[DFT-r2SCAN] TiNbZn4 (F-43m), neutral Zn vacancy, 24-atom cell: average outward movement of the atoms coordinating the defect site = -0.097 Å, displacement d_max of the most displaced host atom = 0.117 Å